DFT results

Crystal  Space group  Case  Theory  Misfit volume of substitutional oxygen on the carbon sublattice [Å3]
TaSc4C4  C2/m, #12  dilute limit of O doping  r2SCAN meta-GGA  -2.6